ordered Sn<sub>0.25</sub>Ge<sub>0.625</sub>Si<sub>0.125</sub> in R3m, rhombohedral, (0001) biaxial strain, ε = -2%
functional: DFT (PBEsol)
volume: 24.5 Å³ per atom